formula	case	theory	remark	binding energy E_b of the molybdenum 3d5/2 level with respect to the Fermi energy after calibration to one experimental line [eV]	molybdenum 3d5/2 core-electron binding energy shift (ΔCEBE) from the same level in the substrate [eV]
(110) surface of molybdenum with a 2×1 superstructure of oxygen in threefold hollows at half-monolayer coverage	surface Mo atom (bonded to H, O and 10 Mo, and to O of the adsorbate; 1.1 Å below the adsorbate-free surface's top heavy atom) beside the adsorbed product of the step MeOH → OMe* + H* (MeOH dissociates at a bond to H), at a coverage of 0.89/nm²	RPBE ΔSCF on r²SCAN+rVV10 geometries	the product may have lower forms	228.19	0.29